Within r²SCAN, a (0 1 1) slab of MnCo6Si in Amm2, #38 is found to have a surface formation energy of 2.4 J/m^2.